First-principles data

r2SCAN predicts that orthorhombic Mg1 S4 Tb1 Tm1 [Imma, orthorhombic] has an energy separation ΔE to the next valence band of 0.00 eV.
r2SCAN+rVV10 gives tetragonal Ca1 K1 P1 [P4/nmm, tetragonal] an energy separation ΔE to the next valence band of 0.00 eV.